Calculated properties

r2SCAN-D4//ωB97X-D3(BJ) predicts that gaseous VCpF (name: (cyclopentadienyl)fluorovanadium) (remark: not checked against measurements) has a VIE of 7.41 eV and an adiabatic ionization energy of 7.24 eV.
B2GP-PLYP-D3(BJ)//ωB97X-D3(BJ) predicts that gaseous Cu(MeCp)2 (name: bis(methylcyclopentadienyl)copper) (remark: not checked against measurements) has a VIE of 6.43 eV, a VEA of 2.14 eV and an adiabatic electron affinity EA_ad of 2.57 eV.
r2SCAN-D4//ωB97X-D3(BJ) predicts that gaseous Sb(NCO)3 (name: tris(isocyanato)antimony) (remark: not checked against measurements) has a VIE of 10.02 eV, an adiabatic ionization energy of 9.70 eV, a VEA of 0.57 eV, an adiabatic electron affinity EA_ad of 1.93 eV and a vertical detachment energy of the anion of 3.55 eV.
CCSD(T)//ωB97X-D3(BJ) gives gaseous BBr3(NHMe2) (name: tribromo(dimethylamine)boron) (remark: not checked against measurements) a VIE of 9.48 eV, an adiabatic ionization energy of 9.04 eV, an adiabatic electron affinity (optimised anion fragmented but still loosely held together) of 0.50 eV and a vertical detachment energy of the anion (weakly bound fragments) of 3.07 eV.
CCSD(T)//ωB97X-D3(BJ) gives gaseous Si(OMe)2(OiPr) (name: isopropoxodimethoxosilicon) (remark: not checked against measurements) a VIE of 7.49 eV, an adiabatic ionization energy of 5.88 eV, a VEA of 0.57 eV, an adiabatic electron affinity EA_ad of 1.48 eV and a vertical detachment energy of the anion of 2.37 eV.
PBE0-D3(BJ)//ωB97X-D3(BJ) gives gaseous Hf(NMe2)3(O2CH) (name: tris(dimethylamido)(formato)hafnium) (remark: not checked against measurements) a VIE of 7.47 eV and an adiabatic ionization energy of 6.76 eV.
CCSD(T)//ωB97X-D3(BJ) gives gaseous BMe3(thf) (name: trimethyl(tetrahydrofuran)boron) (remark: not checked against measurements) a VIE of 9.58 eV and an adiabatic ionization energy of 8.04 eV.
CCSD(T)//ωB97X-D3(BJ) predicts that gaseous SiMe2Ph (name: dimethyl(phenyl)silicon) (remark: not checked against measurements) has a VIE of 6.87 eV, an adiabatic ionization energy of 5.94 eV, a VEA of 0.68 eV, an adiabatic electron affinity EA_ad of 1.21 eV and a vertical detachment energy of the anion of 1.70 eV.
CCSD(T)//ωB97X-D3(BJ) predicts that gaseous MgCp(vinyl) (name: (cyclopentadienyl)(vinyl)magnesium) (remark: not checked against measurements) has a VIE of 8.90 eV and an adiabatic ionization energy of 8.28 eV.
PBE0-D3(BJ)//ωB97X-D3(BJ) gives gaseous RhOI2 (name: diiodooxorhodium) (remark: not checked against measurements; this method's vertical and adiabatic electronic energies are in an impossible order, so at least one is poor) a VIE of 9.08 eV and an adiabatic ionization energy (rearranged cation) of 9.40 eV.
ωB97M-V//ωB97X-D3(BJ) predicts that gaseous Pd(NH2)(acac) (name: (acetylacetonato)(amido)palladium) (remark: not checked against measurements) has a VIE of 8.33 eV, an adiabatic ionization energy of 7.54 eV, a VEA of 0.92 eV, an adiabatic electron affinity EA_ad of 1.62 eV and a vertical detachment energy of the anion of 2.23 eV.
r2SCAN-D4//ωB97X-D3(BJ) predicts that gaseous Ti(NEt2)4 (name: tetrakis(diethylamido)titanium) (remark: not checked against measurements) has a VIE of 6.49 eV, an adiabatic ionization energy of 6.35 eV, an adiabatic electron affinity EA_ad of 0.30 eV and a vertical detachment energy of the anion of 0.64 eV.
r2SCAN-D4//ωB97X-D3(BJ) predicts that gaseous AlMe2(hmds) (name: (bis(trimethylsilyl)amido)dimethylaluminium) (remark: this method's mean absolute error is over its lab check's limit) has a VIE of 7.84 eV.
B2GP-PLYP-D3(BJ)//ωB97X-D3(BJ) gives gaseous ScCl3(NMe3) (name: trichloro(trimethylamine)scandium) (remark: not checked against measurements) a VIE of 10.64 eV, an ionization energy (adiabatic, cation in loosely held pieces) of 9.34 eV, an adiabatic electron affinity EA_ad of 0.26 eV and a vertical detachment energy of the anion of 0.95 eV.
CCSD(T)//ωB97X-D3(BJ) predicts that gaseous LaEt3 (name: triethyllanthanum) (remark: not checked against measurements) has a VIE of 7.45 eV, an adiabatic ionization energy of 6.61 eV, an adiabatic electron affinity EA_ad of 0.27 eV and a vertical detachment energy of the anion of 0.63 eV.
CCSD(T)//ωB97X-D3(BJ) gives gaseous CoCl2(SMe2) (name: dichloro(dimethyl sulfide)cobalt) (remark: not checked against measurements) a VIE of 9.24 eV, a VEA of 1.67 eV, an adiabatic electron affinity EA_ad of 1.75 eV and a vertical detachment energy of the anion of 1.90 eV.